Compound & Symmetry & Theory & Density of electronic states g(E) within roughly 0.4 eV on either side of the Fermi level [states/eV per atom] \\
\hline
BiPd₁₂Y₃ & P4/mmm & HSE06 hybrid DFT & 0.231 \\